{"formula": "gas-phase reaction Hf(NH2)4 → Hf(NH2)3 + NH2", "xc": "a collision-limit estimate on ωB97M(2)//PBE0-D3(BJ)", "remark": "not checked against measurements", "log10 of the upper limit to the high-pressure-limit rate constant (s⁻¹) at 200 °C": -30.9, "log10 of the upper limit to the high-pressure-limit rate constant (s⁻¹) at 300 °C": -22.5, "log10 of the upper limit to the high-pressure-limit rate constant (s⁻¹) at 400 °C": -16.5}
{"formula": "methylated amorphous SiO2 (a model of SiOCH), with 2.8 Si-CH3 and 1.4 OH per nm²", "case": "reaction OH* + HCOOH → O2CH* + H2O, 1.45 nm² cell", "xc": "ωB97M-V//r²SCAN+rVV10", "remark": "not checked against measurements; one patch of a glass that a learned potential made; the slab may have a lower form", "E(adsorbed products) − E(separated reactants) [eV]": -0.34, "E(separated products) − E(separated reactants) [eV]": 0.03, "reaction energy for desorption of the gaseous product [eV]": 0.37}
{"formula": "CHCHCHCHCH on Si-terminated RhSi(011) (MnP prototype, axes b < a < c)", "xc": "RPBE//rev-vdW-DF2", "remark": "the same calculation in rev-vdW-DF2 missed its lab check", "formation energy referenced to gas-phase CH4 and H2 [eV]": 7.24}
{"formula": "amorphous indium gallium zinc oxide with an atomic ratio of In:Ga:Zn = 2:1:1", "case": "In atom (bonded to 5 O; to 6 O without the defect; 2.73 Å from the defect) at an O vacancy holding one H (charge -1; as H on metal; the missing O was bonded to 3 In and 1 Zn; nearest metals Zn at 1.8 Å, In at 2.2 Å, In at 2.7 Å, In at 2.8 Å and In at 3.4 Å)", "xc": "LAK on r²SCAN geometries", "remark": "such values missed their lab check, which had only other elements; a learned potential made the glass; it may ionize in a larger cell; metals trap two of the electrons, and in HSE06 such forms are almost never as stable as charge +1", "¹¹⁵In quadrupole coupling C_Q (eQV_zz/h) [MHz]": -143}
{"formula": "wurtzite-structure (B4) CoO(0001) with 5.7 bridging OH per nm², standing in for the native oxide of cobalt", "case": "reaction aniline → NHPh* + H* (by N-H scission), 1.40 nm² cell, gas at 10 Pa", "xc": "transition-state theory on optB88-vdW//r²SCAN+rVV10", "remark": "r2SCAN+rVV10 missed its lab check on sticking probabilities; a lower path may exist; includes a rearrangement of the surface; the product can fall back, so it assumes a further step that takes 1 s; this method nearly closes the oxide's gap; with estimated vibrations", "log10 of the net rate per site in s⁻¹ at 150 °C, ignoring competing reactions": -5.8, "log10 of the net rate per site in s⁻¹ at 250 °C, ignoring competing reactions": -4.8, "log10 of the net rate per site in s⁻¹ at 350 °C, ignoring competing reactions": -5.7, "log10 of the net rate per site in s⁻¹ at 450 °C, ignoring competing reactions": -6.9}
{"formula": "niobium–iridium neutral-atom pair in isolation", "case": "lowest electronic state found, the interaction energy over the bare nuclei's repulsion", "xc": "scalar-relativistic r²SCAN", "remark": "not checked against measurements; lacks spin-orbit coupling, which matters here", "screening function Φ(R = 1.8 Å)": -0.000117, "screening function Φ(R = 2 Å)": -0.000222}
{"formula": "solid Cu(C7H10F6NO)2 (C7H10F6NO has SMILES CNC(C)CC([O-])(C(F)(F)F)C(F)(F)F)", "case": "molecular crystal, space group P2/c, 2 formula units per primitive cell", "xc": "r²SCAN-D4//rev-vdW-DF2", "remark": "the same calculation in rev-vdW-DF2 missed its lab check on differences between like compounds; melting and decomposition are ignored; this method overstates metal-organics' vapor pressures, on average over tenfold", "log₁₀[p_vap(25 °C)/Pa]": -2.7, "log₁₀[p_vap(100 °C)/Pa]": 1.1, "log₁₀[p_vap(150 °C)/Pa]": 2.9, "log₁₀[p_vap(200 °C)/Pa]": 4.3, "sublimation temperature at 1 Torr vapor pressure [K]": 400}
{"formula": "4H-carborundum", "case": "complex of a P substitutional on Si and a H interstitial defect, on the hexagonal site of Si, net spin 1 μB at charge +1 and 0 μB at charge 0, in a metastable form at charge +1", "xc": "HISS", "remark": "one charge is never the lowest (negative U); this method missed its lab check", "(+1/0) level relative to the valence band maximum [eV]": 0.93, "(+1/0) level's depth below the conduction band minimum [eV]": 2.75}
{"formula": "gas-phase dissociation BHMe → BH + CH3", "xc": "B2GP-PLYP-D3(BJ)//ωB97X-D3(BJ)", "remark": "not checked against measurements", "energy required to break the bond at T = 0 K [eV]": 3.64}
{"formula": "the reaction Ru(CH2CHCHCH)(CO)3* → Ru(CO)3* + CH2CHCHCH* on Ru(0001)", "xc": "RPBE//rev-vdW-DF2", "remark": "the barrier may be far too high, as the path may not begin at the reactant's lowest pose", "activation energy from the adsorbed reactant [eV]": 0.18}
{"formula": "an O vacancy in a stack of amorphous HfO2 and amorphous SiO2 between TiN(001) electrodes with 1.7 more O per nm²", "case": "2.1 Å from the electrode's outer plane at interface 1 (with the amorphous HfO2), at a site bonded to 2 Hf + 1 Ti, 8.6×10¹³ per cm²", "xc": "DFT-PBEsol", "remark": "one site in one model; the defect moves or rebonds away from this site; only its sign was checked against measurements", "electron injection barrier shift (positive = EWF increase) [eV]": 0.02}
{"formula": "the intermediate in the aqueous cleavage of the Sn-O bond of Sn(OH)3-OGa(OH)2(H2O) (a cluster model of an oxide of In, Ga, Zn or Sn, such as IGZO or ITO) by HF2⁻", "case": "3 further explicit waters, etchant at 1 mol/L, a path on which the metal first binds the new group; at this point: with the bond whole and a new group other than water on the metal", "xc": "ωB97M-V/SMD//B3LYP-D4", "Wiberg bond order (WBO) of the tin–oxygen bond to the leaving group": 0.37, "net atomic charge of the tin centre from intrinsic atomic orbitals [e]": 1.99, "IAO partial charge of the leaving oxygen atom [e]": -0.85, "Sn-F Wiberg bond order (new bond)": 0.45}
{"formula": "the gas-phase dissociative ionization e⁻ + HCOF → HCO⁺ + F + 2 e⁻", "xc": "r²SCAN-D4//ωB97X-D3(BJ)", "remark": "not checked against measurements", "thermodynamic threshold (T = 0 K) [eV]": 13.56}
{"formula": "AlTiCu2", "sg": "Fm-3m", "xc": "RPBE + Boltzmann transport", "remark": "the same calculation in r2SCAN missed its lab check", "phonon-limited electrical resistivity at 295 K [μΩ·cm]": 16.9, "phonon-limited electrical resistivity at 373 K [μΩ·cm]": 21.7, "phonon-limited electrical resistivity at 673 K [μΩ·cm]": 39.7}
{"formula": "amorphous Ga2O3", "case": "Ga atom (bonded to 5 O; 3.34 Å from the defect) at interstitial H (charge -1; as a hydroxyl; nearest metals Ga at 2.4 Å, Ga at 2.4 Å, Ga at 2.8 Å, Ga at 3.0 Å and Ga at 3.3 Å)", "xc": "DFT-r2SCAN", "remark": "not checked against measurements; a learned potential made the glass; metals trap two of the electrons, and in HSE06 such forms are almost never as stable as charge +1; includes a lasting rearrangement of the glass; without the cell's charged background, about 0.2 eV higher per unit of positive charge; with the core hole its sign may differ", "initial-state Ga 1s core-level binding energy shift relative to the Ga average in the defect-free film [eV]": -0.13, "initial-state Ga 1s core-level shift (CLS) from the same atom's binding energy in the pristine structure [eV]": 0.06}
{"formula": "clean ruthenium (0001) versus OH-terminated amorphous SiO2 (4.1 OH/nm²)", "case": "initial uptake of bis(2,4-dimethylpentadienyl)ruthenium after the inhibitor aniline (100 Pa; a layer with a one-molecule gap in each cell wherever it stays), precursor at 10 Pa", "xc": "transition-state theory on rev-vdW-DF2//r²SCAN+rVV10 (no better than guessing on published processes)", "remark": "this method missed its lab check on sticking probabilities; first steps on ideal surfaces, not a film's selectivity; one patch of a glass that a learned potential made; the slab has a lower form; this approach missed its lab check on selectivity; uptake on Ru(0001) may be too high; uptake on SiO2 is rough", "log10 of the uptake rate ratio of Ru(0001) to SiO2 at 150 °C": 9.5, "log10 of the uptake rate ratio of Ru(0001) to SiO2 at 250 °C": 8.4, "log10 of the uptake rate ratio of Ru(0001) to SiO2 at 350 °C": 7.9}
{"formula": "amorphous indium zinc oxide with an atomic In:Zn ratio of 1:1", "case": "H atom (neighbours In at 1.83 Å (which has 4 O), In at 2.12 Å (5 O); nearest O at 2.71 and 2.72 Å) at an O vacancy holding two H (charge +1; as two H on metals; the missing O was bonded to 2 In and 1 Zn; nearest metals Zn at 1.8 Å, In at 2.1 Å, In at 2.2 Å, In at 3.2 Å and In at 3.4 Å)", "xc": "HSE06 on r²SCAN geometries", "remark": "a learned potential made the glass; the structure isn't a minimum in HSE06; this form is never the stable one in HSE06", "isotropic hyperfine constant A_iso of ¹H [MHz]": 118, "smallest-magnitude principal value of the ¹H hyperfine tensor [MHz]": 116, "intermediate-magnitude principal value of the ¹H hyperfine tensor [MHz]": 117, "largest-magnitude principal value of the ¹H hyperfine tensor [MHz]": 121}
{"formula": "free-standing rutile (P42/mnm) SnO2(100) slab with 10 cation layers", "case": "bare", "xc": "one-shot HSE06 on r²SCAN+rVV10 orbitals and geometries", "remark": "not checked against measurements", "γ_surf (mean of both faces) [J m-2]": 1.34, "relative energy with respect to the bulk rutile phase (P42/mnm) [meV per cation]": 254.7}
{"formula": "tantalum(III) nitride", "sg": "P-62m", "case": "H bound to the Ta vacancy, the lowest of the inequivalent Ta sites, H next to 3 Ta and 6 N", "xc": "DFT-r2SCAN", "remark": "not checked against measurements", "interstitial H–vacancy binding energy without zero-point correction (positive = attractive) [eV]": 1.30, "interstitial H–vacancy binding energy including zero-point energy (positive = attractive) [eV]": 1.30}
{"formula": "amorphous Si3N4 surface with 4.3 NH2 nm⁻² and 4.3 NH nm⁻²", "case": "bis(ethylcyclopentadienyl)ruthenium adsorbed on a full inhibitor layer of 1,2,4-triazole (bound by triazole + NH2* → C2H2N3* + NH3; 3.4 per nm²), 1.16 nm² cell", "xc": "transition-state theory on HSE06-D3(BJ)//r²SCAN+rVV10", "remark": "not checked against measurements; one patch of a glass that a learned potential made; the slab has a lower form; with estimated vibrations", "Arrhenius activation energy of molecular desorption at 250 °C [eV]": 0.84, "decadic logarithm of the molecular desorption rate constant in s⁻¹ at 150 °C": 8.3, "decadic logarithm of the molecular desorption rate constant in s⁻¹ at 250 °C": 10.2, "decadic logarithm of the molecular desorption rate constant in s⁻¹ at 350 °C": 11.5}
{"formula": "N2O/Si0.5Ge0.5(100)-p(2×2), bare surface, buckled dimers", "case": "coverage 0.82 per nm², reacted: split into N2 (unbound) and O (on Si), 1 N-O bond opened", "xc": "ωB97M-V//r²SCAN+rVV10", "remark": "the same calculation in r2SCAN+rVV10 missed its lab check; one random arrangement of the alloy; other products may be lower", "reaction energy for chemisorption from the gas, with reaction at the surface (negative = exothermic) [eV]": -5.17}
{"formula": "clean Si(001)-(2×1)", "case": "reaction SiH4(g) → SiH3* + H* (dissociative adsorption; SiH3 goes to the P atom and H to the Si atom) at the two atoms of one dimer (bare Si and bare P), 2.36 nm² cell", "xc": "HSE06-D3(BJ)//r²SCAN+rVV10", "remark": "r2SCAN+rVV10 missed its lab check on barriers; its electronic state is in doubt", "transition-state energy relative to the adsorbed state [eV]": 0.20, "transition state energy with respect to the isolated reactants [eV]": 0.09, "Ea,rev [eV]": 1.77, "overall activation energy, largest rise from any state to a later one [eV]": 0.20}
{"formula": "molybdenum–cadmium neutral-atom pair in isolation", "case": "lowest electronic state found, positive if the Cd end is positive", "xc": "scalar-relativistic r²SCAN", "permanent dipole moment (PDM) at R = 0.35 Å [D]": -5.58, "permanent dipole moment (PDM) at R = 0.4 Å [D]": -1.52, "permanent dipole moment (PDM) at R = 0.45 Å [D]": -2.10, "permanent dipole moment (PDM) at R = 0.5 Å [D]": -3.39, "permanent dipole moment (PDM) at R = 0.6 Å [D]": -4.41, "permanent dipole moment (PDM) at R = 0.7 Å [D]": -3.84}
{"formula": "Si in place of one Mo atom 2.3 Å below the stepped Mo(321) surface", "xc": "rev-vdW-DF2", "height of Si relative to the top atomic plane of the clean surface [angstrom]": -2.37, "distance of Si from the ideal lattice position [angstrom]": 0.06, "shortest d(Si–Mo) [angstrom]": 2.60, "Bader effective charge of Si [e]": -0.27, "largest host-lattice atomic displacement u_max [angstrom]": 0.13}
{"formula": "scandium-doped wurtzite GaN, 50% of cation sites, column-ordered along the c direction", "case": "stress-free, Ga24Sc24N48 cell", "xc": "DFT-r2SCAN", "remark": "not checked against measurements", "low-frequency dielectric constant for E ⊥ c, clamped cell": 11.19, "c-axis static dielectric constant, strain-clamped": 14.37}
{"formula": "Sc-doped wurtzite AlN with Sc on 16.7% of cation sites, confined to alternate (0001) planes", "case": "stress-free, Al40Sc8N48 cell, uniform polarization reversal through the layered hexagonal structure", "xc": "DFT-PBEsol", "remark": "not checked against measurements", "polarization reversal barrier [meV per formula unit]": 124.0, "energy difference between the reversed and initial states at fixed dopant positions [meV per formula unit]": 0.0}
{"formula": "amorphous indium gallium zinc oxide with an atomic ratio of In:Ga:Zn = 5:1:3", "case": "24 Zn atoms, defect-free, quenched sample 3", "xc": "DFT-r2SCAN", "remark": "not checked against measurements; a learned potential made the glass", "mean Zn 1s core-level binding-energy shift in the initial-state approximation for the 20 sites bonded to 4 O, with respect to the mean of all Zn sites [eV]": 0.05, "mean Zn 1s core-level binding-energy shift in the initial-state approximation for the 4 sites bonded to 5 O, with respect to the mean of all Zn sites [eV]": -0.24}
{"formula": "polar α-In2Se3-type monolayer Al2Se3 covered with a monolayer of WS2", "case": "2×2 on √3×√3 cells, rotated by 30°, the polar layer strained to fit, the polar layer's dipole away from WS2, which lies on its sixfold side", "xc": "optB86b-vdW", "remark": "not checked against measurements", "binding energy between the layers [meV Å⁻²]": 19.33, "interlayer spacing d (between the facing atomic planes) [angstrom]": 3.410, "vacuum-to-vacuum electrostatic potential step (top minus bottom) [V]": -1.859}
{"formula": "monoclinic (P21/c) Hf0.25Zr0.75O2 with Gd on 12.5% of the cation sites and compensating vacancies on 3.12% of the O sites", "case": "stress-free, one quasi-random Zr21Hf7Gd4O62 cell", "xc": "r²SCAN+rVV10", "remark": "not checked against measurements; 4f levels left out", "calculated band gap (counting any defect levels) [eV]": 4.06}
{"formula": "the gas-phase dissociative electron attachment e⁻ + HfOCl → HfCl + O⁻", "xc": "r²SCAN-D4//ωB97X-D3(BJ)", "remark": "not checked against measurements", "thermodynamic threshold (T = 0 K) [eV]": 6.40}
{"formula": "Pb3La5P", "sg": "P63/mcm", "case": "r2SCAN structure", "xc": "DFT-HSE06", "remark": "its Fermi surface is small, so slight doping could change this greatly; this method found a gap on its coarse mesh, which may be false", "ρλ along the a axis at constant λ [×10⁻¹⁶ Ω m²]": 379, "ρ₀λ product along c (constant mean free path approximation) [×10⁻¹⁶ Ω m²]": 308, "ρ×λ figure of merit (constant mean free path, from the isotropic average of the conductivity tensor) [×10⁻¹⁶ Ω m²]": 352}
{"formula": "C", "sg": "Fd-3m", "case": "Hf on C's site, net spin 1 μB at charge +1 and 0 μB at charge 0", "xc": "DD-r²SCAN", "remark": "such values missed their lab check", "emission FWHM at 0 K for electron capture in charge state +1 [eV]": 0.24, "PL FWHM (0 K, hole capture, initial charge 0) [eV]": 0.24}